{"compound": "α-quartz SiO₂", "space_group": "P3₂21", "system": "substitutional antimony impurity at the silicon site, charge 0, spin 1/2, about C1 symmetry, nucleus: O with 1 Si at 1.62 Å and 1 Sb at 1.97 Å, 1.97 Å from the atom with the most spin", "method": "DD-PBE0 on HSE06 geometries", "isotropic ¹⁷O hyperfine coupling a [MHz]": -109, "axial ¹⁷O hyperfine coupling b (A∥ = a + 2b) [MHz]": -41.7, "quadrupole coupling eQVzz/h of ¹⁷O [MHz]": -5.13, "net spin on the atom (in its Voronoi cell) [electrons]": 0.234}
{"compound": "amorphous InGaZnO₄ with 6.9 OH/nm²", "system": "tricarbonyl(trimethylenemethane)ruthenium adsorbed on a full inhibitor layer of (dimethylamino)trimethylsilane (bound by SiMe3(NMe2) + H* → SiC3H9* + C2H7N; 3.4 per nm²), less one molecule per cell,, 1.16 nm² cell", "method": "transition-state theory on optB88-vdW//r2SCAN+rVV10", "remark": "not checked against measurements; one patch of a glass that a learned potential made; the slab has a lower form; with estimated vibrations", "Arrhenius activation energy of molecular desorption (250 °C) [eV]": 0.65, "log10 of the rate constant of molecular desorption in s⁻¹ (150 °C)": 9.8, "log10 of the rate constant of molecular desorption in s⁻¹ (250 °C)": 11.3, "log10 of the rate constant of molecular desorption in s⁻¹ (350 °C)": 12.3}